First-principles data

Mn2BiSb (manganese bismuth antimonide) (space group P4mm, No. 99) was studied in r2SCAN with spin-orbit coupling, self-consistent, where its self-consistent r2SCAN magnetocrystalline anisotropy constant K equals -7.01 MJ/m³ and its MAE per magnetic atom (r2SCAN, self-consistent) equals -2.519 meV.
SrLaGe3 (strontium lanthanum germanide) (space group I-42d, No. 122) was studied in DFT-r2SCAN, where its ρ equals 5.41 g/cm^3, its ΔE vs. competing phases equals 21 meV/atom, its cohesive energy of the solid equals 4.21 eV atom⁻¹ and its DOS(EF) equals 0.31 per eV per atom.
K3CrMn2P3 (potassium chromium manganese phosphide) (space group Cmme, No. 67) was studied in DFT-r2SCAN, where its formation energy equals -0.61 eV atom⁻¹.
Within DFT-r2SCAN, Zn2TcO4 (zinc technetium oxide) (space group C2221, No. 20) is found to have a formation energy of -1.63 eV atom⁻¹.